At the LAK on r²SCAN geometries level, a Ga atom (neighbours O at 1.82, 1.84 and 1.88 Å; H at 1.73 Å; nearest metal Zn at 2.96 Å; 1.7 Å from the defect) at an O vacancy holding one H (charge +1; as H on metal; the missing O was bonded to 2 Ga and 1 Zn; nearest metals Ga at 1.7 Å, Ga at 1.9 Å, Zn at 2.3 Å, Ga at 3.6 Å and In at 3.8 Å) in amorphous InGaZnO4 of low density (4.75 g/cm³) (remark: such values missed their lab check; a learned potential made the glass) shows a quadrupole coupling C_Q of ⁷¹Ga of 21.4 MHz and a field-gradient asymmetry η of 0.36. At the LAK on r²SCAN geometries level, a Ga atom (bonded to 4 O; 2.82 Å from the defect) at interstitial H (charge -1; as H on metal; nearest metals Zn at 1.7 Å, Ga at 1.9 Å, Ga at 2.5 Å, Ga at 2.8 Å and Zn at 3.1 Å) in amorphous In-Ga-Zn-O (In:Ga:Zn = 1:2:1) (remark: such values missed their lab check; a learned potential made the glass; usually not the lowest form at this charge; includes a lasting rearrangement of the glass; the sign means little, as η is near 1) shows a quadrupole coupling C_Q of ⁷¹Ga of 13.2 MHz.